DFT results

Task: estimate the r²SCAN result for TiNiZnAl intermetallic in F-43m.
Answer: electrons per atom (filled shells, Al 3p) 3.0 and band centre from the Fermi level (filled shells, Al 3p) -3.96 eV

Q: What does r²SCAN give for Y5GeSe4 in Immm?
A: The electrons per atom (filled shells, Y 4d) is 2.1, the electrons per atom (filled shells, Ge 4s) is 1.3, the band centre from the Fermi level (filled shells, Ge 4s) is -8.61 eV, the electrons per atom (filled shells, Ge 4p) is 3.3, the band centre from the Fermi level (filled shells, Ge 4p) is -2.13 eV and the electrons per atom (filled shells, Se 4p) is 4.6.

Task: estimate the r²SCAN result for the manganese cobalt gallium silicide Mn4Co8Ga3Si in R-3m.
Answer: electrons per atom (filled shells, Mn 3d) 5.7, band centre from the Fermi level (filled shells, Mn 3d) -2.23 eV, electrons per atom (filled shells, Co 3d) 8.0, band centre from the Fermi level (filled shells, Co 3d) -1.75 eV, electrons per atom (filled shells, Ga 4s) 1.2 and band centre from the Fermi level (filled shells, Ga 4s) -7.56 eV

Task: estimate the r²SCAN result for TaMn4Al intermetallic in F-43m.
Answer: electrons per atom (filled shells, Ta 5d) 4.2, band centre from the Fermi level (filled shells, Ta 5d) -2.47 eV, electrons per atom (filled shells, Mn 3d) 5.9, band centre from the Fermi level (filled shells, Mn 3d) -2.34 eV, electrons per atom (filled shells, Al 3p) 2.6 and band centre from the Fermi level (filled shells, Al 3p) -3.66 eV